[r²SCAN+rVV10] C10H14CdN4O4 in P-1: field gradient Vzz (Cd) = -9.78 ×10²¹ V/m², field gradient's asymmetry (Cd) = 0.82
[r²SCAN] MoMnP in P-62m: field gradient Vzz (Mo) = -6.76 ×10²¹ V/m², field gradient's asymmetry (Mo) = 0.88, quadrupole coupling size (Mo) = 3.60 MHz, highest NQR line (Mo) = 0.969 MHz, field gradient Vzz (Mn) = 2.51 ×10²¹ V/m², field gradient's asymmetry (Mn) = 0.33
[r²SCAN+rVV10] CaMnBi₂ in P4/nmm, #129: field gradient Vzz (Ca) = -0.15 ×10²¹ V/m², field gradient's asymmetry (Ca) = 0.00, quadrupole coupling size (Ca) = 0.152 MHz, highest NQR line (Ca) = 0.032 MHz, field gradient Vzz (Mn) = 1.26 ×10²¹ V/m², field gradient's asymmetry (Mn) = 0.00
[r²SCAN+U+rVV10] PbMn₂Br₆ in C2/m, #12: field gradient Vzz (Pb) = -7.74 ×10²¹ V/m², field gradient's asymmetry (Pb) = 0.99, field gradient Vzz (Mn) = 0.92 ×10²¹ V/m², field gradient's asymmetry (Mn) = 0.79, quadrupole coupling size (Mn) = 7.35 MHz, highest NQR line (Mn) = 2.01 MHz
[r²SCAN+rVV10] La₂OCl₃ in C2/m, #12: field gradient Vzz (O) = 1.10 ×10²¹ V/m², field gradient's asymmetry (O) = 0.99, quadrupole coupling size (O) = 0.681 MHz, highest NQR line (O) = 0.181 MHz
[r²SCAN+rVV10] Y₈Sn₃Te₄S in R-3m, #166: field gradient Vzz (Sn) = 0.88 ×10²¹ V/m², field gradient's asymmetry (Sn) = 0.66, field gradient Vzz (S) = 1.04 ×10²¹ V/m², field gradient's asymmetry (S) = 0.00, quadrupole coupling size (S) = 1.75 MHz, highest NQR line (S) = 0.874 MHz
[r²SCAN] PdCuIn₄ in I422, #97: field gradient Vzz (Pd) = -4.06 ×10²¹ V/m², field gradient's asymmetry (Pd) = 0.00, quadrupole coupling size (Pd) = 64.9 MHz, highest NQR line (Pd) = 19.5 MHz, field gradient Vzz (Cu) = -3.86 ×10²¹ V/m², field gradient's asymmetry (Cu) = 0.00
[r²SCAN] ScTi3N4 in Cmmm: field gradient Vzz (Sc) = 0.16 ×10²¹ V/m², field gradient's asymmetry (Sc) = 0.61, quadrupole coupling size (Sc) = 0.872 MHz, highest NQR line (Sc) = 0.179 MHz
[r²SCAN] Ti₂NbP₂ in P4/mbm, #127: field gradient Vzz (Ti) = 2.39 ×10²¹ V/m², field gradient's asymmetry (Ti) = 0.21, quadrupole coupling size (Ti) = 14.3 MHz, highest NQR line (Ti) = 3.04 MHz, field gradient Vzz (Nb) = -4.24 ×10²¹ V/m², field gradient's asymmetry (Nb) = 0.00
[r²SCAN] Y₃NiPd₂ in P2₁/m, #11: field gradient Vzz (Ni) = -2.95 ×10²¹ V/m², field gradient's asymmetry (Ni) = 0.69, quadrupole coupling size (Ni) = 11.5 MHz, highest NQR line (Ni) = 6.21 MHz
[r²SCAN+U] MnTiV₄O₁₂ in C2, #5: field gradient Vzz (Mn) = -3.93 ×10²¹ V/m², field gradient's asymmetry (Mn) = 0.73, quadrupole coupling size (Mn) = 31.3 MHz, highest NQR line (Mn) = 8.66 MHz, field gradient Vzz (Ti) = 2.27 ×10²¹ V/m², field gradient's asymmetry (Ti) = 0.41
[r²SCAN] K₃NaCd₂F₉ in P-3m1, #164: field gradient Vzz (Na) = -0.25 ×10²¹ V/m², field gradient's asymmetry (Na) = 0.00, quadrupole coupling size (Na) = 0.630 MHz, highest NQR line (Na) = 0.315 MHz, field gradient Vzz (Cd) = 0.63 ×10²¹ V/m², field gradient's asymmetry (Cd) = 0.00